DFT results

Compound  Symmetry  Case  Method  Result
Sr₂LaGaS₅  P2₁/c, no. 14  -  DFT-r2SCAN  volumetric mass density 4.08 g cm⁻³; E_compound − E_competing phases 52 meV/atom; cohesive energy (E_coh) 4.80 eV/atom
HfTa₂O₇  C2/c, no. 15  -  r2SCAN+rVV10  volumetric mass density 8.99 g cm⁻³; E_compound − E_competing phases 16 meV/atom; cohesive energy (E_coh) 7.67 eV/atom
Co₃Au  P3, no. 143  -  DFT-r2SCAN  volumetric mass density 12.25 g cm⁻³; E_compound − E_competing phases 35 meV/atom; cohesive energy (E_coh) 4.37 eV/atom; N(EF) 0.57 per eV per atom
LiSc2VN4  P21/c  no spin  DFT-r2SCAN  volumetric mass density 4.14 g cm⁻³; cohesive energy (E_coh) 5.72 eV/atom
Ti6MnGe  Pmmn  -  DFT-r2SCAN  volumetric mass density 5.47 g cm⁻³; E_compound − E_competing phases 104 meV/atom; cohesive energy (E_coh) 4.58 eV/atom; N(EF) 0.46 per eV per atom
NiGaTe₂  P6̄m2, no. 187  -  r2SCAN+rVV10  volumetric mass density 6.49 g cm⁻³; E_compound − E_competing phases 43 meV/atom; cohesive energy (E_coh) 3.53 eV/atom; N(EF) 0.33 per eV per atom
BiCu₂InTe₄  Pnma, no. 62  -  r2SCAN+rVV10  volumetric mass density 6.69 g cm⁻³; E_compound − E_competing phases 33 meV/atom; cohesive energy (E_coh) 3.16 eV/atom
Co₃Fe₇SbO₁₆  P6₃mc, no. 186  -  r2SCAN+U  volumetric mass density 5.30 g cm⁻³; E_compound − E_competing phases 33 meV/atom
calcium magnesium oxide  Pmn2₁, no. 31  -  DFT-r2SCAN  volumetric mass density 3.16 g cm⁻³; E_compound − E_competing phases 74 meV/atom
Fe₃NS₂  Cmc2₁, no. 36  -  DFT-r2SCAN  volumetric mass density 4.30 g cm⁻³; E_compound − E_competing phases 60 meV/atom; cohesive energy (E_coh) 4.47 eV/atom
Nb₂Cr₄C₃  C2/m, no. 12  -  DFT-r2SCAN  volumetric mass density 7.27 g cm⁻³; E_compound − E_competing phases 212 meV/atom; cohesive energy (E_coh) 5.59 eV/atom; N(EF) 0.53 per eV per atom
Y₂SnSe₄  R3̄m, no. 166  -  DFT-r2SCAN  volumetric mass density 4.99 g cm⁻³; E_compound − E_competing phases 96 meV/atom; cohesive energy (E_coh) 4.69 eV/atom